formula & symmetry & case & theory & remark & result \\
\hline
alpha-Ga2O3 & R-3c & N on O's site, charge -1, no free-carrier scattering, 1e20 defects/cm³ & HSE06 (partly with r²SCAN force constants) + T-matrix and Boltzmann transport & the same calculation in r2SCAN missed its lab check on dopants that give free carriers; the defect's scattering is probably a little low & mean phonon-defect scattering rate (1.5 THz) 0.13 ns⁻¹; mean phonon-defect scattering rate (2 THz) 0.54 ns⁻¹; mean phonon-defect scattering rate (3 THz) 7.0 ns⁻¹; mean phonon-defect scattering rate (4 THz) 31 ns⁻¹; mean phonon-defect scattering rate (6 THz) 23 ns⁻¹; mean phonon-defect scattering rate (8 THz) 47 ns⁻¹ \\
Al(CH₃)₂Cl + SiCl₄ → Al(CH₃)Cl₂ + SiCl₃CH₃ (gas-phase ligand exchange) & - & - & PBE0-D3(BJ)//ωB97X-D3(BJ) & not checked against measurements & activation enthalpy at 298 K (from separated reactants, singlet path) 76.3 kJ/mol \\
bare Mo(110) & - & reaction Ru(EtCp)2 → Ru(EtCp)* + EtCp* (Ru(EtCp)2 = bis(ethylcyclopentadienyl)ruthenium) at a full inhibitor layer of 3-hexyne (bound by hexyne → C6H9* + ½ H2; 3.3 per nm²), 1.54 nm² cell & optB88-vdW//r²SCAN+rVV10 & not checked against measurements; from a constrained structure, not a true saddle; the inhibitors move aside, over an unknown barrier & transition-state energy (relative to the separated reactants) 5.49 eV; activation barrier (from the adsorbed state) 6.48 eV; shift of the transition-state energy by the inhibitor (inhibited less uninhibited surface, each at its best site) 7.67 eV \\
4H-CSi & - & arsenic–nitrogen defect pair (As_Si–Nᵢ), polytype 4H, defect charge 0, Si position with 4-fold C coordination at 1.89-1.90 Å & r²SCAN & such values missed their lab check & initial-state Si 2p binding-energy shift from the perfect crystal (one atom 2.8 Å from the defect's centre) -0.09 eV; initial-state C 1s binding-energy shift from the perfect crystal (one atom 2.8 Å from the defect's centre) 0.62 eV; initial-state C 1s binding-energy shift from the perfect crystal (one atom 3.0 Å from the defect's centre) -0.45 eV; initial-state C 1s binding-energy shift from the perfect crystal (one atom 3.1 Å from the defect's centre) -0.68 eV; initial-state C 1s binding-energy shift from the perfect crystal (one atom 3.2 Å from the defect's centre) 0.14 eV; initial-state C 1s binding-energy shift from the perfect crystal (one atom 3.4 Å from the defect's centre) -0.36 eV \\
the gas-phase dissociation Ag(CO) → Ag + CO & - & - & PBE0-D3(BJ)//ωB97X-D3(BJ) & not checked against measurements & bond dissociation energy at 0 K 0.11 eV \\
Lu₂Pt & Pnma, no. 62 & at the r2SCAN equilibrium geometry, lattice constants ordered b < a < c & r²SCAN + SOC + Boltzmann transport with a constant relaxation time & the same calculation in r2SCAN missed its lab check on Hall coefficients for a constant mean free path; a component's sign depends on the scattering that is assumed; so anisotropic that a polycrystal's value can lie far from the mean & ordinary weak-field Hall coefficient at 295 K (negative if electron-like) (field along a) 0.365 ×10⁻¹⁰ m³/C; ordinary weak-field Hall coefficient at 295 K (negative if electron-like) (field along b) -5.79 ×10⁻¹⁰ m³/C; ordinary weak-field Hall coefficient at 295 K (negative if electron-like) (field along c) -1.31 ×10⁻¹⁰ m³/C; ordinary weak-field Hall coefficient at 295 K (negative if electron-like) (averaged over directions) -2.25 ×10⁻¹⁰ m³/C \\
gas-phase dissociative electron attachment e⁻ + GaMe2(NEt2) → GaMe(NEt2) + CH3⁻ & - & - & r²SCAN-D4//ωB97X-D3(BJ) & not checked against measurements & thermochemical threshold energy at 0 K 3.14 eV \\
single gas-phase pair of neutral B and Te atoms & - & lowest-energy spin-unrestricted solution found & scalar-relativistic r²SCAN & - & expectation value of S² (0.45 Å apart) 0.75; expectation value of S² (0.5 Å apart) 0.75; expectation value of S² (0.6 Å apart) 0.75; expectation value of S² (0.7 Å apart) 0.75; expectation value of S² (0.8 Å apart) 0.75; expectation value of S² (0.9 Å apart) 0.75 \\
Al8Mo3 & C2/m & jump of one host Mo atom into a neighboring Mo vacancy, 3.63 Å jump with fractional vector 0, -1, 0, from the 2a Mo site to an equivalent one, cell with β = 101° & r²SCAN & not checked against measurements; not relaxed in its magnetic state; another atom leaves its site on the way & energy barrier 7.20 eV \\
sinoite (N₂OSi₂) & - & nitrogen on the oxygen site, charge +1, spin 1, about Cs symmetry, nucleus: Si with 4 N at 1.69 to 1.77 Å, 1.77 Å from the atom with the most spin, mean of 2 alike & PBEsol on HSE06 geometries & HSE06, which gave the structure, may spread the hole too far; the isotropic part lacks core polarization & isotropic ²⁹Si hyperfine coupling a 18.7 MHz; axial ²⁹Si hyperfine coupling b (A∥ = a + 2b) -0.32 MHz \\
reaction Rh(cod)* + O* → Rh(cyclo[CCH2CH2CHCHCH2CH2CH])* + OH* on Rh(211) & - & cod: 1,5-cyclooctadiene & harmonic transition-state theory on RPBE//rev-vdW-DF2 & - & log10 of the forward rate constant in s⁻¹ (200 °C, per site at unit coverages) -0.8; log10 of the forward rate constant in s⁻¹ (300 °C, per site at unit coverages) 1.6; log10 of the forward rate constant in s⁻¹ (400 °C, per site at unit coverages) 3.2; log10 of the backward rate constant in s⁻¹ (300 °C, per site at unit coverages) -0.7 \\
PTa & I4₁md, no. 109 & freestanding 0.57 nm (001) film, thickness: 4 atomic layers, surfaces: nonequivalent, top termination: Ta & RPBE on rescaled r²SCAN geometries & functionals differ widely on its moments & density of states at the Fermi level 0.861 states/(eV atom) \\